Ir-Co compound IrCo (space group Pnma), (1 0 0) face, 9.1 Å film by PBEsol+DMFT -> calculated electronic band gap 0.00 eV
ordered Cd0.5Zn0.5S(1 1 0) (space group Pmn21), 10.2 Å film by PBEsol -> calculated electronic band gap 1.77 eV